formula, case, method, remark, result
SiO2/Si(001) interface, Si atom (bonded to 3 O at 1.62 to 1.63 Å and 1 Si at 2.48 Å; 1.2 Å from the defect's centre; 4.9 Å into the amorphous SiO2 from the interface) at an O vacancy (charge 0; 3.9 Å into the amorphous SiO2 from the interface) in a stack, PBEsol ΔSCF on HSE06 geometries, atoms' shifts narrowly missed their lab check; one small model of the interface; the frozen core made Si's shifts 12% too large in test molecules, defect-induced shift in the Si 2p binding energy of the same atom -0.57 eV; ΔE_B^initial(Si 2p) vs. the same atom without the defect 0.01 eV; final-state contribution to the Si 2p core-level shift relative to the same atom without the defect -0.58 eV
a free-standing (111) film of 5 cation layers cut from polar orthorhombic (Pca21) Hf0.5Zr0.5O2, "polar axis c, Hf and Zr in alternate planes, with 2 × (O replaced by NH) on each face per 45 Å² cell", r²SCAN+rVV10, not checked against measurements, mean bond length of N bound to 4 cations (inside the film) 2.12 Å; mean Bader charge of N bound to 4 cations (inside the film) -1.66 e
pristine Mo(110), "surface Mo atom (bonded to H and 10 Mo, and to C of the adsorbate; level with the adsorbate-free surface's top heavy atom) beside intact adsorbed butanal, adsorbed at a surface density of 0.89 × 10¹⁴ per cm²", r²SCAN ΔSCF on r²SCAN+rVV10 geometries, "its lab check passed, but had no case like this", "Mo 3d5/2 binding energy (referenced to the Fermi level, calibrated to one measured line) 227.70 eV; binding energy offset of the molybdenum 3d5/2 photoemission peak from the substrate's own peak -0.19 eV; ΔBE_initial(Mo 3d5/2) vs. substrate peak -0.07 eV; Mo 3d5/2 final-state shift vs. the substrate line -0.12 eV"
"hydrogenated amorphous silicon, with 10% H (modelled as H12Si108)", "reaction Si-Si + H2 → Si-H + H-Si of one molecule with one Si-Si bond, mean over 3 typical bonds", PBE0-D3(BJ) on r²SCAN+rVV10 geometries, "barely checked against measurements; a learned potential made the glass; some cells of the glass have a lower form; probably about 0.2 eV too low, to judge by coupled cluster on molecules", transition state energy E_TS (referenced to the free gas and pristine glass) 2.04 eV